Calculated properties

We ran rev-vdW-DF2 on Ti on an inner site of S in free-standing monolayer TiS3 (remark: a shallow level, mostly set by the cell's size; depends on the cell's size; the same atoms are lower as another defect; such values missed their lab check) and found that its transition level above valence band (+1/0) is 0.15 eV, its transition level below conduction band (+1/0) is 0.15 eV and its transition level relative to the vacuum level (+1/0) is -5.43 eV.
We ran r2SCAN on a defect pair of the hydrogen interstitial and an aluminum substitutional in cubic diamond (C) (energetically preferred configuration in each charge state) (remark: the pair may not be bound) and found that its transition level above valence band (0/-1) is 3.72 eV, its pressure coefficient of the transition level's height above the valence band (0/-1) is 18 meV/GPa and its pressure coefficient of the transition level's depth below the conduction band (0/-1) is -13 meV/GPa.
When Ge_Se in free-standing monolayer 2H-MoSe2 is calculated with dielectric-dependent range-separated hybrid r²SCAN (remark: such values missed their lab check), the transition level above valence band (+1/0) is 0.21 eV, the transition level below conduction band (+1/0) is 2.23 eV, the transition level relative to the vacuum level (+1/0) is -5.78 eV, the transition level above valence band (0/-1) is 1.19 eV, the transition level below conduction band (0/-1) is 1.25 eV and the transition level relative to the vacuum level (0/-1) is -4.79 eV.
When iodine replacing carbon in beta-CSi is calculated with DD-RSH-CAM, the transition level above valence band (+3/+2) is 1.45 eV, the transition level below conduction band (+3/+2) is 0.99 eV, the transition level above valence band (+2/+1) is 1.82 eV and the transition level below conduction band (+2/+1) is 0.62 eV.
When nickel replacing silicon in zincblende GeSi (F-43m) (ordered-alloy cell, N↑ − N↓ equivalent to 1 μB with defect charge +1 and 2 μB with defect charge 0) is calculated with HSE06 (remark: the same atoms are lower as another defect; the spin is unsure), the transition level above valence band (+1/0) is 0.04 eV and the transition level below conduction band (+1/0) is 1.05 eV.
When iron replacing gallium in beta-Ga2O3 (Ga site, CN = 6 (O), d_avg = 2.00 Å, M = 5 μB (q = 0), 4 μB (q = -1)) is calculated with r2SCAN (remark: one charge would lose its carrier to a band; this level is far from its measurements; this method missed its lab check), the transition level above valence band (0/-1) is 3.16 eV and the transition level below conduction band (0/-1) is -0.14 eV. As measured, Ga2O3 (β, C2/m) has a defect level below the conduction band of 0.8 eV (for Fe, deep acceptor, mainly on octahedral Ga(II) site).
We ran HSE06 on interstitial Li in monoclinic HfO2 (P21/c) (remark: a lower state may be missing; the carriers may be the host's own; the host's gap may be too narrow; this method missed its lab check) and found that its transition level above valence band (+1/0) is 5.43 eV and its transition level below conduction band (+1/0) is 0.25 eV.
When S-site vacancy in a freestanding trigonal-prismatic (2H) MoS2 monolayer is calculated with dielectric-dependent range-separated hybrid r²SCAN (remark: such values missed their lab check), the transition level above valence band (+1/0) is 0.13 eV, the transition level below conduction band (+1/0) is 2.62 eV, the transition level relative to the vacuum level (+1/0) is -6.52 eV, the transition level above valence band (0/-1) is 2.06 eV, the transition level below conduction band (0/-1) is 0.69 eV and the transition level relative to the vacuum level (0/-1) is -4.60 eV.
When the nickel interstitial in alpha-Al2O3 (energetically preferred configuration in each charge state) is calculated with r2SCAN (remark: not checked against measurements), the transition level above valence band (+1/0) is 5.00 eV, the pressure coefficient of the transition level's height above the valence band (+1/0) is 12 meV/GPa and the pressure coefficient of the transition level's depth below the conduction band (+1/0) is 38 meV/GPa.
When N on O's site in monoclinic ZrO2 (P21/c) (in its lowest form at each charge) is calculated with r2SCAN (remark: not checked against measurements), the transition level above valence band (+4/+2) is 0.68 eV, the pressure coefficient of the transition level's height above the valence band (+4/+2) is -18 meV/GPa and the pressure coefficient of the transition level's depth below the conduction band (+4/+2) is 19 meV/GPa.
We ran rev-vdW-DF2 on Cl on S's site in free-standing monolayer 2H-WS2 (remark: such values missed their lab check) and found that its transition level above valence band (+1/0) is 1.22 eV, its transition level below conduction band (+1/0) is 0.64 eV, its transition level relative to the vacuum level (+1/0) is -4.71 eV, its transition level above valence band (0/-1) is 1.89 eV, its transition level below conduction band (0/-1) is -0.03 eV and its transition level relative to the vacuum level (0/-1) is -4.04 eV.
When Hg on Ga's site in wurtzite GaN (P63mc) (net spin 2 μB at charge +1 and 1 μB at charge 0) is calculated with r2SCAN (remark: one charge would lose its carrier to a band; this method missed its lab check), the transition level above valence band (+1/0) is -0.03 eV and the transition level below conduction band (+1/0) is 2.40 eV.